Computed values

Within PBEsol+D3(BJ), Bi substituting for Cu in stannite Cu2HgGeS4 (space group I-42m) (1 in 8) (remark: doubtful: it includes the strain energy of another functional's geometry) is found to have a ΔE_sub of 2.82 eV. Mg substituting for Sc (site 1 of 3) in Sc3ZrGe2C2 (space group P3m1) (1 in 12) was studied in optB88-vdW (remark: doubtful: it includes the strain energy of another functional's geometry), where its ΔE_sub equals 2.44 eV. Within WC, P substituting for Si (site 1 of 9) in SnGe6Si9 (space group Pm) (1 in 18) (remark: doubtful: it includes the strain energy of another functional's geometry) is found to have a ΔE_sub of 0.22 eV. Within PBEsol, vanadium at the lead position in rock-salt PbTe (1/16 substitution) is found to have a ΔE_sub of 1.50 eV. Within HSE06, Cl_Te in RuZr6Te2 (space group P31m, trigonal) (1/6 substitution) is found to have a ΔE_sub of 1.90 eV. Within rVV10, Br_S (site 2 of 4) in VMoNb2S8 (space group P-6m2, hexagonal) (1/24 substitution) is found to have a ΔE_sub of 0.78 eV. Mn substituting for Ti in HfTiIr4Zn2 (space group P4/mmm) (1 in 4) was studied in r2SCAN+rVV10, where its ΔE_sub equals 1.63 eV. Within BEEF-vdW, Bi_S (next to 3 Cd and 1 Mg) in HgCd3Mg2S6 (space group Cm, monoclinic) (1/18 substitution) (remark: doubtful: it includes the strain energy of another functional's geometry) is found to have a ΔE_sub of 3.37 eV. C_N in Ga6NP2As3 (space group Pm, monoclinic) (1/4 substitution) was studied in PBEsol, where its ΔE_sub equals 1.66 eV. Ti_Se (site 1 of 2) in 3R-GaSe (1/14 substitution) was studied in rVV10, where its ΔE_sub equals 2.91 eV. Within PBEsol, Ir_Pt in PtCoWTi (space group Pmmm, orthorhombic) (1/8 substitution) is found to have a ΔE_sub of 0.24 eV. In_Ga in GaNi2La2 (space group C2/c, monoclinic) (1/6 substitution) was studied in PBEsol, where its ΔE_sub equals 0.39 eV. Ti_Zr in ZrScBa2O6 (space group Fm-3m, cubic) (1/4 substitution) was studied in HSE06, where its ΔE_sub equals 0.12 eV. Pb_Bi in Bi2Na (space group Fd-3m, cubic) (1/16 substitution) was studied in r2SCAN (remark: doubtful), where its ΔE_sub equals 0.24 eV. Ga_Zn (site 3 of 3) in Zn11Ca (space group I4_1/amd, tetragonal) (1/22 substitution) was studied in r2SCAN, where its ΔE_sub equals 0.17 eV. Within LDA, Mg substituting for Ga (site 1 of 2) in GaB2P3 (space group P3m1) (1 in 8) (remark: doubtful: it includes the strain energy of another functional's geometry) is found to have a ΔE_sub of -0.37 eV. Within PBEsol, Zr_Ti in TiB2 (space group P-3m1, trigonal) (1/18 substitution) is found to have a ΔE_sub of 0.67 eV. Pt substituting for W in WGe2 (space group I4/mmm) (1 in 9) was studied in PBEsol, where its ΔE_sub equals 0.84 eV. Cu substituting for Ni in ScNi2Al3 (space group P63/mmc) (1 in 16) was studied in r2SCAN-L (remark: doubtful: it includes the strain energy of another functional's geometry), where its ΔE_sub equals 0.89 eV. Li_Cu in CuSrGe (space group P4/nmm, tetragonal) (1/8 substitution) was studied in LDA (remark: doubtful: it includes the strain energy of another functional's geometry), where its ΔE_sub equals -0.29 eV. Be substituting for Zn in Cu2ZnSnS4 (space group I-42m) (1 in 4) was studied in HSE06 (remark: doubtful: it includes the strain energy of another functional's geometry), where its ΔE_sub equals -0.13 eV. Within N12, Mo_Mn in SnCoMnTi (space group F-43m, cubic) (1/8 substitution) is found to have a ΔE_sub of 1.22 eV. Within revTPSS, Bi_P in Ta3AsP2 (space group P-6m2, hexagonal) (1/8 substitution) (remark: doubtful: it includes the strain energy of another functional's geometry) is found to have a ΔE_sub of 4.22 eV. Pb substituting for Sn in CaLaAuSn (space group F-43m) (1 in 8) was studied in r2SCAN+rVV10, where its ΔE_sub equals 0.17 eV.